## MoReS₄, atomically thin sheet
HSEsol results
calculated band gap: 0.00 eV

## MoN(110) surface (space group I4/mmm), 6.0 Å thick
DFT-LDA results
density of states within about 0.2 eV of the Fermi level: 0.309 states/eV per atom